First-principles data

gaseous [(CuBr)2]⁻, doublet, rearranged, anion of: copper monobromide dimer | ωB97X-D3(BJ) | least positive Hirshfeld charge on one Cu atom -0.22 e | most positive Hirshfeld charge on one Cu atom 0.12 e | least positive Hirshfeld charge on one Br atom -0.52 e | most positive Hirshfeld charge on one Br atom -0.38 e | lowest Hirshfeld spin population on one Cu atom 0.07 | highest Hirshfeld spin population on one Cu atom 0.83